Computed values

hydroxylated wurtzite ZnO(0001), with 5.6 bridging OH per nm², surface O atom (bonded to H and Zn, and to Ga of the adsorbate; 0.6 Å above the adsorbate-free surface's top heavy atom) beside the adsorbed product of the step O-Ga(NMe2)2* + H2O → O-Ga(NMe2)(OH)* + HNMe2 (earlier: Ga(NMe2)3 monomer binds at O-H and loses NMe2 as HNMe2), coverage 0.92 per nm²
functional: r2SCAN ΔSCF on r2SCAN+rVV10 geometries
remark: its lab check passed, but had no case like this; the slab has an unscreened polarization field; the product may have lower forms
final-state (screening) part of the O 1s shift (relative to the substrate's own line): 1.37 eV